Computed values

With PET-OMAD-S (machine-learned potential), we obtain for CdZn2Mg2Se4Te (Cm) (Cm ordering, 50% unlike pairs) an energy relative to the Cm ordering with 47% unlike pairs of -1.265 meV per atom.